1. HfTiSe2Te2 (P2/m), +2% uniaxial strain along [010]: HSE06+D3(BJ) DOS within ~0.2 eV of E_F 0.152 states/eV per atom, strain energy per atom 3.237 meV/atom, uniaxial stress (tension positive) 1.984 GPa
2. TaV2C2 (tantalum vanadium carbide) (R-3m, No. 166): AM05 formation energy per atom -0.56 eV per atom
3. Ca3PIBr2 (P4/mmm, No. 123): r²SCAN formation energy per atom -1.98 eV per atom
4. ZrCuAl (P63/mmc), on the lattice of TiCuAl: r²SCAN (remark: doubtful) electrical resistivity at 300 K 39.0 μΩ-cm
5. Ag4Au2TaNbS8 (P-4m2, No. 115), -2% (001) biaxial strain: SevenNet-0+D3(BJ) (machine-learned potential) volume 25.3 A^3/atom
6. Ba2HfFeO6 (barium hafnium iron oxide) (Fm-3m, No. 225): r²SCAN calculated band gap E_g 0.00 eV
7. MgRu2Ge2 (magnesium ruthenium germanide) (I4/mmm, No. 139): LDA calculated band gap E_g 0.00 eV
8. In2Al3P2Sb3 (R3m), on the lattice of In2Al3As2Sb3: GGA-PBEsol lowest optical-branch frequency at the BZ center (negative for an imaginary mode) 32.49 cm⁻¹